When a surface O atom (bonded to Si, and to Hf of the adsorbate; 0.3 Å below the adsorbate-free surface's top heavy atom) beside the adsorbed product of the step O-Hf(NEt2)3* + H → O-Hf(NEt2)2* + HNEt2 (earlier: Hf(NEt2)4 binds at O-H and loses NEt2 as HNEt2) on α-cristobalite SiO2 (101) with silanol number αOH = 4.9 nm⁻² (single silanols) (surface coverage 0.61 nm⁻²) is calculated with r2SCAN on r2SCAN+rVV10 geometries (remark: the product may have lower forms), the Bader charge on O in the ground state is -1.49 e and the QTAIM charge of O in the presence of the core hole, including the hole's charge is -0.85 e.
We ran r2SCAN on r2SCAN+rVV10 geometries on a surface O atom (bonded to H and 2 La, and to Ta of the adsorbate; donating an H bond to O; level with the adsorbate-free surface's top heavy atom) beside the adsorbed product of the step O-H* + Ta(NtBu)(NEt2)3 → O-Ta(NtBu)(NEt2)2* + HNEt2 on hydroxylated (0001) surface of hexagonal La2O3 with 10.0 OH groups per nm² (surface coverage 0.83 nm⁻²) (remark: one of several forms of this termination; the surface is metastable, as it has a lower form; the product may have lower forms; a little less sure, as it converged slowly) and found that its QTAIM charge of O in the presence of the core hole, including the hole's charge is -0.86 e.